tetragonal (P42/nmc) Hf0.5Zr0.5O2 with Ge on 6.25% of the cation sites, clamped to the polar phase's (111) plane at -2% biaxial strain, in its own lowest orientation, one quasi-random Hf15Zr15Ge2O64 cell by HSE06 on r²SCAN+rVV10 geometries (remark: the same calculation in r2SCAN+rVV10 missed its lab check; the tetragonal cell is distorted, and is tetragonal only on average) => ΔE vs. polar Pca21 film -33.1 meV per formula unit